First-principles data

1. InIr3S6 [I41/amd]: r²SCAN+rVV10 volume 19.6 Å³ per atom
2. chalcopyrite AlCuTe$_2$: r²SCAN+rVV10 volume 27.0 Å³ per atom
3. La2Sn2O7 [Fd-3m]: r²SCAN volume 14.0 Å³ per atom
4. Na$_2$KPO$_4$ [Pna2$_1$]: r²SCAN volume 13.8 Å³ per atom
5. NbTiBa$_2$O$_6$ [Fm$\bar{3}$m]: r²SCAN volume 13.3 Å³ per atom
6. InZnSe$_2$ [P3m1]: r²SCAN volume 27.3 Å³ per atom
7. BaSrLa4Be2O10 [P21]: r²SCAN volume 13.7 Å³ per atom
8. HfScN$_2$ [P6$_3$/mmc]: r²SCAN volume 11.5 Å³ per atom
9. ZnLaGeH [P3m1]: HSE06 volume 17.5 Å³ per atom
10. TaCuCOF$_6$ [P2$_1$3]: r²SCAN+U+rVV10 volume 16.9 Å³ per atom
11. Al$_6$Au$_5$HgMg$_{11}$LiO$_{24}$ [P$\bar{1}$]: r²SCAN+rVV10 volume 10.2 Å³ per atom
12. Na6BaSn2O6 [R-3]: r²SCAN volume 16.3 Å³ per atom
13. ordered Hf$_{0.5}$Ti$_{0.5}$V$_2$ [F$\bar{4}$3m]: r²SCAN volume 16.1 Å³ per atom
14. Cr$_2$Ni$_2$Ge$_2$O$_9$ [P$\bar{3}$c1]: r²SCAN+U volume 9.6 Å³ per atom
15. Rb4LiSn8TeBr3Cl16 [P1]: HSEsol volume 30.5 Å³ per atom
16. Ga$_5$Sc$_3$ [Pnma]: r²SCAN volume 18.0 Å³ per atom